Simulation summary

Within DFT-r2SCAN, La substituting for Sr in cubic SrTiO3 (Pm-3m) (1 in 8) (remark: doubtful) is found to have a substitutional energy of -1.11 eV.

A rubidium atom occupying a strontium lattice site (5-fold site) in Sr3Sn2O7 (No. 63) (substitution level 1/6) was studied in DFT-PBEsol, where its substitutional energy equals 4.91 eV.

A gold atom occupying a silver lattice site in LiAgGa2S4 (No. 82) (substitution level 1/4) was studied in SevenNet-l3i5+D3(BJ) (machine-learned potential), where its substitutional energy equals 0.77 eV.

Within DFT-PBEsol, a lanthanum atom occupying a zirconium lattice site (site 1 of 4) in Zr5Te6 (No. 164) (substitution level 1/15) is found to have a substitutional energy of -0.30 eV.